Calculated properties

At the DD-RSH-CAM level, interstitial Mn in alpha-AlF3 (R-3c) (remark: a lower state may be missing; the carriers may be the host's own; a charge may not be stable; the guest may have taken a host atom's site; a further charge may be stable; this method missed its lab check) shows a most positive stable charge state of 5 e.